First-principles data

tetragonal Sc5MnAl2C2 in No. 139; MACE-MPA-0 (machine-learned potential) (remark: doubtful: the cell and its end members may not have kept one structure); ΔE_mix vs. Pm-3m Mn3AlC and Pm-3m Sc3AlC 57.22 meV atom⁻¹
tetragonal Sc2MnAlC in No. 123; PBEsol (remark: doubtful: the cell and its end members may not have kept one structure); ΔE_mix vs. Pm-3m Mn3AlC and Pm-3m Sc3AlC 12.42 meV atom⁻¹